Simulation summary

Compound & Functional & Result \\
\hline
phosphorus in place of germanium at site 3, coordinated to 4 Ti and 2 Si, inside the amorphous Ti0.33(Si,Ge)0.67 layer contacting the Si0.5Ge0.5 substrate (sample 3) & HSE06 (our DFT code, unrelaxed) & segregation energy from the bulk -0.98 eV; shift of the electron barrier -0.154 eV \\
a Σ11(332) grain boundary in Mo & r²SCAN (our DFT code, on a learned potential's structure, grain ang: 18, mesh ang: 45, relaxed ang: 10) & boundary energy 1.932 J/m² \\
P substituting for Si in plane 1 (site 1, 4 Si neighbors) at the a-Pt0.50Si0.50/Si interface, sample 1 & HSE06 + spin-orbit coupling & segregation energy from the bulk -0.92 eV; shift of the electron barrier -0.339 eV \\
C-doped a-Ti0.50(Si,Ge)0.50/Si0.5Ge0.5 contact sample 17 (dopant on Si site 1, plane 2, coordination: 2 Ge + 2 Si) & r2SCAN & volume added by the dopant -18.4 Å³; energy left once the dopant is taken out 0.00075 eV; volume change left once the dopant is taken out, in size 0.43 Å³ \\
Σ11(332) Rh grain boundary with C segregated to interstitial site 1 & r²SCAN (our DFT code, on a learned potential's structure, coarse mesh) & segregation energy per defect -0.17 eV \\
SiF(OH) insertion step at the H3Si–OH bond & MP2 (PySCF, basis: jun-cc-pV(Q+d)Z) & insertion barrier 29.43 kJ/mol \\
Σ3 (110) twist grain boundary in Cu with C at interstitial site 1 & LDA (SIESTA, on a learned potential's structure, single-ζ) & specific resistance 0.504 fΩ m² \\
F diffusion (q = -1) along Si⁴⁺–O–Si⁴⁺ in a-SiO2 (model A, crossing 20, ∠Si–O–Si = 133°) & HSE06 & migration barrier 0.93 eV \\
B(OCH3) insertion step at the H3C–SiH3 bond & CCSD(T) at the basis limit & insertion barrier 107.48 kJ/mol; reaction energy -204.66 kJ/mol; singlet-triplet gap of the attacker 293.07 kJ/mol \\
(10-13) grain boundary in ruthenium doped interstitially with oxygen at position 1 & PET-MAD (a learned potential) & segregation energy per defect -0.76 eV; boundary energy 0.0700 J/m²; excess volume 0.285 Å \\
B hopping along Si³⁺-O-Si³⁺ at a Si(110)/SiO2 interface, model E (across 21: Si-O-Si 139°) with charge +1 & r²SCAN (CP2K, on a learned potential's structure) & migration barrier 1.52 eV \\
substitutional antimony impurity at the amorphous-Ti0.50Si0.50-on-Si contact (sample 11, atomic plane 2, Si site 4, first shell of 3 Ti and 2 Si) & a tunnelling model on HSE06 + spin-orbit coupling & log10 of the contact resistivity in Ω cm² -9.22 \\